DFT results

Heusler Co2MnGa by DFT-PBE -> density of states within about 0.2 eV of the Fermi level 0.529 states/eV per atom, mean Fermi velocity 2.071 10⁵ m/s, spin polarisation near the Fermi level 75.91 %, largest spin moment on one atom 2.605 μB [measured: ordered moment 3 μB (L21, for Mn)]
Ga4TeSeS2 in No. 156 by GW (G0W0 from PBE) -> computed band gap 1.2 eV
Hf2Pt2Se3S5, sheet by DFT-PBE -> ionization potential 5.6 eV
InGa3N3Sb in No. 25, +1.6% [100] uniaxial strain, lateral dimensions fixed by DFT-PBE -> density of states within about 0.2 eV of the Fermi level 0.138 states/eV per atom, energy relative to the unstrained cell 2.275 meV/atom, uniaxial stress, positive in tension 2.896 GPa